substrate-free Hf0.5Zr0.5O2 film 8 cation layers thick, cut parallel to the (011) plane of the antipolar Pbca crystal, indexing cell: 10.0 × 5.2 × 5.1 Å, cation order: alternating Hf/Zr planes, H2O coverage: 3 per 73 Å² cell on each face
functional: r²SCAN+rVV10
remark: not checked against measurements; sensitive to the arrangement of H
mean metal–ligand bond distance ⟨d⟩ in metal layer 7 numbered from the termination with the higher vacuum level: 2.141 Å
mean metal–ligand bond distance ⟨d⟩ in metal layer 8 numbered from the termination with the higher vacuum level: 2.096 Å